With PBEsol, we obtain for Al2AsP in R3m (2/2 superlattice) a computed E_g of 1.19 eV.

Calculations on AuBi4PdSn4 in P2221 (2/2 superlattice) with MACE-MPA-0 (machine-learned potential) yield a ΔE_f of -0.12 eV atom⁻¹.